Computed values

B3LYP-D4/C-PCM with no outer waters run on [Ga(C₂H₇NO)(C₂H₈NO)(OH)(H₂O)₂]³⁺ in aqueous solution, octahedral, singlet, ligand bound by 2 alcohol OH and 1 amine N, protonated at amine N and coordinated alcohol O ×2; ligand, in any protonation state: ethanolamine finished: gallium–amine nitrogen bond length = 2.037 Å, shortest bond length from Ga to the ligand's alcohol OH = 2.073 Å, longest bond length from Ga to the ligand's alcohol OH = 2.085 Å, bond distance between gallium and the hydroxyl oxygen = 1.862 Å, distance from Ga to the nearest coordinated water oxygen = 2.043 Å, length of the longest gallium–water bond = 2.078 Å
B3LYP-D4/C-PCM with no outer waters run on [Ga(C₂H₇NO)(H₂O)₄]³⁺ in aqueous solution, octahedral, singlet, ligand bound by 1 alcohol OH and 1 amine N, protonated at coordinated alcohol O; ligand, in any protonation state: ethanolamine finished: gallium–amine nitrogen bond length = 2.022 Å, bond length from Ga to the ligand's alcohol OH = 2.026 Å, distance from Ga to the nearest coordinated water oxygen = 2.001 Å, length of the longest gallium–water bond = 2.025 Å